* glassy Te0.53Ge0.25Ga0.22: r2SCAN+rVV10 (remark: a learned potential made the glass) clamped-ion relative permittivity 13.7, ε(0) 21.9
* glassy indium zinc oxide (In0.84Zn0.16O1.42): r2SCAN meta-GGA (remark: a learned potential made the glass) εs 15.063
* amorphous Si47B29Al16Ge8 oxide: r2SCAN with HSE06's shift (remark: a learned potential made the glass) theoretical Tauc band gap 6.182 eV, index of refraction (n) for 633 nm light 1.493
* glassy Hf0.95La0.05Ox: r2SCAN+rVV10 (remark: a learned potential made the glass) volumetric mass density 9.205 g cm⁻³, modulus of elasticity 140.301 GPa, mean cationic coordination number ⟨CN⟩ 6.419, average bond length d_avg 2.123 Å, formation energy per atom (E_form) -3.725 eV per atom
* melt-quenched amorphous Ni0.54Ti0.27Zr0.19: r2SCAN meta-GGA (remark: a learned potential made the glass) harmonic cV at 100 K 0.244 kJ/(kg K), harmonic cV at 150 K 0.315 kJ/(kg K), harmonic cV at 200 K 0.349 kJ/(kg K), harmonic cV at 250 K 0.366 kJ/(kg K), harmonic cV at 300 K 0.377 kJ/(kg K), harmonic cV at 400 K 0.388 kJ/(kg K)
* glassy TiZrOx (Ti:Zr = 83:17): r2SCAN+rVV10 (remark: a learned potential made the glass) Cahill-Watson-Pohl minimum thermal conductivity at T = 300 K 1.2 W/m-K, Cahill-Pohl minimum thermal conductivity at high temperature 1.5 W/m-K, longitudinal sound speed cL 6.40 km/s, transverse sound velocity vt 3.42 km/s
* glassy N0.42W0.41Si0.17: r2SCAN meta-GGA (remark: a learned potential made the glass; this method failed its lab check) κ_tot(300 K) 1.86 W/m-K, 300 K electronic heat conductivity λe 1.42 W/m-K, κph at 300 K 0.43 W/m-K
* glassy aluminum silicon oxynitride (Al0.56Si0.44O0.79N0.62): r2SCAN+rVV10 (remark: a learned potential made the glass) density d 3.01 g cm⁻³
* glassy Hf0.42Al0.4Zr0.18O1.8: r2SCAN meta-GGA (remark: a learned potential made the glass) εs 15.921
* glassy Si0.6Bi0.25Hf0.15O1.88: r2SCAN+rVV10 (remark: a learned potential made the glass; this method failed its lab check; its conductivities tend to be low) kAF (T = 600 K) 0.632 W/m-K
* glassy indium-oxygen (40 at.% In and 60 at.% O), Pd_In center, EF = E_VBM, μ_Pd = E(fcc Pd), μ_In = E(tetragonal In), energies per atom, average over sites: r2SCAN meta-GGA (remark: the same calculation in HSE06 failed its lab check; a learned potential made the glass) defect formation energy E_f in the +1 charge state 2.94 eV, defect formation energy E_f in the 0 charge state 3.99 eV, defect formation energy E_f in the -1 charge state 5.31 eV
* glassy aluminum-nitrogen (50 at.% Al and 50 at.% N), V_Al center, site-averaged, EF at VBM, μ_Al from fcc Al: r2SCAN meta-GGA (remark: the same calculation in HSE06 failed its lab check in oxides; a learned potential made the glass) defect formation energy E_f in the -1 charge state 6.79 eV, defect formation energy E_f in the -2 charge state 7.66 eV, defect formation energy E_f in the -3 charge state 8.88 eV
* glassy silicon-nitrogen (45 at.% Si and 55 at.% N, mass density 2.443 g cm⁻³): r2SCAN+rVV10 (remark: a learned potential made the glass) harmonic cV at 100 K 0.174 kJ/(kg K), harmonic cV at 150 K 0.331 kJ/(kg K), harmonic cV at 200 K 0.479 kJ/(kg K), harmonic cV at 250 K 0.607 kJ/(kg K), harmonic cV at 300 K 0.713 kJ/(kg K), harmonic cV at 400 K 0.869 kJ/(kg K)
* glassy indium-gallium-zinc-oxygen (14.3 at.% In, 14.3 at.% Ga, 14.3 at.% Zn and 57.1 at.% O), Zn_i center, site-averaged, EF at VBM, referenced to hcp Zn: r2SCAN meta-GGA (remark: the same calculation in HSE06 failed its lab check; a learned potential made the glass; only 1 of 6 sites gave a value) defect formation energy E_f in the 0 charge state 0.37 eV
* glassy Se0.43S0.31As0.26: r2SCAN+rVV10 (remark: a learned potential made the glass) density d 3.71 g cm⁻³
* glassy Sn0.66Hf0.18In0.16O1.92: r2SCAN+rVV10 (remark: a learned potential made the glass) volumetric mass density 7.185 g cm⁻³, modulus of elasticity 128.612 GPa, mean cationic coordination number ⟨CN⟩ 6.067, average bond length d_avg 2.095 Å, formation energy per atom (E_form) -2.107 eV per atom
* glassy TiSiOx (Ti:Si = 61:39): r2SCAN+rVV10 (remark: a learned potential made the glass) harmonic cV at 100 K 0.256 kJ/(kg K), harmonic cV at 150 K 0.403 kJ/(kg K), harmonic cV at 200 K 0.523 kJ/(kg K), harmonic cV at 250 K 0.618 kJ/(kg K), harmonic cV at 300 K 0.694 kJ/(kg K), harmonic cV at 400 K 0.800 kJ/(kg K)
* amorphous Ge5Se48Te47: r2SCAN+rVV10 (remark: a learned potential made the glass) harmonic cV at 500 K 0.243 kJ/(kg K), harmonic cV at 600 K 0.244 kJ/(kg K)
* glassy Ti0.51Ba0.49O1.51: r2SCAN+rVV10 (remark: a learned potential made the glass) Cahill-Watson-Pohl minimum thermal conductivity at T = 300 K 0.69 W/m-K, Cahill-Pohl minimum thermal conductivity at high temperature 0.75 W/m-K, longitudinal sound speed cL 4.29 km/s, transverse sound velocity vt 2.18 km/s
* glassy La0.68Si0.23Hf0.09O1.66: r2SCAN+rVV10 (remark: a learned potential made the glass) volumetric mass density 5.770 g cm⁻³, modulus of elasticity 84.956 GPa, mean cationic coordination number ⟨CN⟩ 6.148, average bond length d_avg 2.323 Å, formation energy per atom (E_form) -3.600 eV per atom
* glassy Hf0.55Y0.45O1.78: r2SCAN with HSE06's shift (remark: a learned potential made the glass) theoretical Tauc band gap 5.464 eV, index of refraction (n) for 633 nm light 2.052
* amorphous Ca40Si38Al22 oxide: r2SCAN+rVV10 (remark: a learned potential made the glass; this method failed its lab check; its conductivities tend to be low) kAF (T = 100 K) 0.469 W/m-K, kAF (T = 150 K) 0.637 W/m-K, kAF (T = 200 K) 0.745 W/m-K, kAF (T = 250 K) 0.818 W/m-K, kAF (T = 400 K) 0.937 W/m-K, kAF (T = 500 K) 0.977 W/m-K
* glassy Sn0.66Zn0.29Si0.05O1.71: r2SCAN+rVV10 (remark: a learned potential made the glass) harmonic cV at 500 K 0.477 kJ/(kg K), harmonic cV at 600 K 0.493 kJ/(kg K)
* glassy Ta0.59Y0.22La0.19O2.09: r2SCAN+rVV10 (remark: a learned potential made the glass) density d 7.18 g cm⁻³